DFT results

Mn2CuGa4 in I4/mmm, No. 139; r²SCAN; volume: 15.0 Å³/atom
Y6Ir2Ge in Immm, No. 71, Mössbauer hyperfine parameters of 193Ir; r²SCAN; mean isomer shift against Ir metal: 2.35 mm/s
ScPdGa2 in Pnma; r²SCAN; unscreened plasma energy of free electrons: 3.70 eV; least unscreened plasma energy over polarisations: 2.72 eV; lowest plasmon: 14.62 eV; sunlight absorbed by an opaque piece: 44 %; daylight through a 10 nm film: 18 %; width of hyperbolic range: 0.00 eV
Ba2InTiO6 in Fm-3m; r²SCAN; volume: 14.0 Å³/atom
MgHfIr2 in P4/mmm, No. 123; r²SCAN; formation energy: -0.86 eV/atom
NaTlN in C2/m, No. 12; r²SCAN; field gradient Vzz (N): -4.93 ×10²¹ V/m²; field gradient's asymmetry (N): 0.05; quadrupole coupling size (N): 2.44 MHz; highest NQR line (N): 1.86 MHz
MgNb2Ru5B2 in P4/mbm; r²SCAN; resistivity times mean free path along worst axis: 24.4 ×10⁻¹⁶ Ω m²
Nd2ZrSe5 in Pnma, No. 62; r²SCAN; mean Bader basin volume (Nd): 19.4 Å³; mean Bader basin volume (Zr): 13.6 Å³; mean Bader basin volume (Se): 29.0 Å³
MnGa2O4 in C2/m, No. 12; r2SCAN+U; largest spin moment within a sphere: 4.24 μB [lab value: MnGa2O4 (cubic, Fd-3m): ordered moment = 3.6 μB (for Mn, 4.2 K)]
SrNiGa6 in P4/mmm; r²SCAN; nearest neighbours (Ga–Ga): 2.48 Å; nearest neighbours (Ni–Ga): 2.49 Å; nearest neighbours (Sr–Ga): 3.26 Å
Ag5GeTe6 in C2/m, No. 12; r2SCAN+rVV10; unscreened plasma energy of free electrons: 4.23 eV; least unscreened plasma energy over polarisations: 4.08 eV; lowest plasmon: 15.05 eV; plasmonic quality −ε1/ε2 at 633 nm: 0.35; sunlight absorbed by an opaque piece: 36 %; daylight through a 10 nm film: 45 %
Pr3Cu4Sn4 in Immm, No. 71; r²SCAN; wavelength (dip in reflectance): 650 nm; reflectance (dip in reflectance): 47 %